Crystal; Case; Functional; Remark; Thickness coupling coefficient kt² [%]
wurtzite-type ZnO containing Y at 12.5% of cation sites and charge-balancing cation vacancies at 6.25% of cation sites; stress-free, one quasi-random Zn39Y6O48 cell; LDA; not checked against measurements; 11.0
w-ZnS:Cd with Cd at 41.7% of cation sites; stress-free, one quasi-random Zn28Cd20S48 cell; PBEsol; not checked against measurements; 0.8
wurtzite-type ZnO containing Sc at 8.33% of cation sites and charge-balancing cation vacancies at 4.17% of cation sites; stress-free, one quasi-random Zn42Sc4O48 cell; PBEsol; "not checked against measurements; functionals disagree widely"; 32.9
Ca/Si co-substituted wurtzite GaN with cation-site fractions of 8.33% Ca and 8.33% Si; (0001) film at 0% biaxial strain, one quasi-random Ga40Ca4Si4N48 cell; PBEsol; not checked against measurements; 1.8
w-ZnS:Ca with Ca at 4.17% of cation sites; stress-free, one quasi-random Zn46Ca2S48 cell; HSE06; not checked against measurements; 0.6
Ca/Zr co-substituted wurtzite GaN with cation-site fractions of 16.7% Ca and 16.7% Zr; (0001) film at -2% biaxial strain, one quasi-random Ga32Ca8Zr8N48 cell; r²SCAN; not checked against measurements; 2.2